First-principles data

An Al substitutional on Si neighboring a H interstitial (Al<sub>Si</sub>–H<sub>i</sub>) in alpha-quartz SiO<sub>2</sub> (P3<sub>2</sub>21) (overall spin moment 0 μB when the defect charge is 0, 1 μB when it is -1) was studied in HSE06 (remark: one charge is never the lowest (negative U); one vibration describes it poorly; such values missed their lab check), where its Huang–Rhys S of the final charge state 0 after a vertical transition at the geometry of charge state -1 equals 55, its effective phonon energy at charge 0, 0/-1 configuration coordinate equals 105 meV and its effective phonon energy at charge -1, 0/-1 configuration coordinate equals 36 meV.

Within DD-r2SCAN, a S substitutional on O neighboring the Ga vacancy (SO–VGa) in beta-Ga<sub>2</sub>O<sub>3</sub> (C2/m) (CN(Ga site) = 4 O at 1.84 Å on average, CN(O site) = 3 Ga at 1.87 Å on average, total moment 0 μ_B in the +3 charge state and 1 μ_B in the +2 charge state) (remark: it has rearranged away from the named sites; the same atoms are lower as another defect; one charge is never the lowest (negative U); one vibration describes it poorly; from an extrapolated curve; such values missed their lab check) is found to have a Huang–Rhys S of the final charge state +2 after a vertical transition at the geometry of charge state +3 of 66.